First-principles data

When cubic MnInCr4Se8 in F-43m is calculated with r2SCAN, the saturation magnetic polarisation J_s is 0.66 T and the spin polarisation P(E_F) is 90 %.